Computed values

| Crystal | Space group | System | Theory | Volume [Å^3/atom] |
|---|---|---|---|---|
| CoNi2Si6 | Immm | under 2.5 GPa pressure | r2SCAN | 12.5 |
| Ta3Ru2 | P4/mmm | +1% biaxial strain in the (100) plane | PET-MAD-S 1.6 (machine-learned potential) | 16.3 |
| γ-Nb4N3 | I4/mmm | - | PET-OMat-S (machine-learned potential) | 12.2 |
| ScCu2InO4 | C2/m | ε_biax = -4.5% in the (010) plane | LDA | 12.3 |